Calculated properties

At the PET-OMat-S (machine-learned potential) level, MnRuP4 (space group P2/m) shows a K0 of 174 GPa. At the SevenNet-0 (machine-learned potential) level, In2Ga2P2AsSb (space group C2) (1 + 1 superlattice) shows a K0 of 51 GPa. At the GGA-PBEsol level, AgAl (space group P-6m2, no. 187) ((3,3) superlattice) shows a K0 of 100 GPa. At the GGA-PBEsol level, InFeCrY2 (space group Pmmm, no. 47) ((1,1) superlattice) shows a K0 of 85 GPa.